DFT results

crystal, case, theory, remark, Em(S_Cu–V_Cu) along [-101] [eV], Em(S_Cu–V_Cu) along [1-21] [eV]
S diffusion along the coincidence interface of Cu(111) with Ta-terminated trigonal Ta2N(0001), "13:9 coincidence cell, rotation angle 13.9°, Ta2N strained by -1.2% and -1.2%", DFT (r2SCAN), this method missed its lab check; an idealized interface, 1.71, 1.71